Simulation summary

When TiNb5Mn9Sn4Ge (I-4) is calculated with DFT (r2SCAN), the density is 7.90 g cm⁻³, the formation energy with respect to competing phases is 80 meV/atom, the energy of cohesion is 4.26 eV atom⁻¹ and the total DOS at the Fermi energy is 0.52 per eV per atom.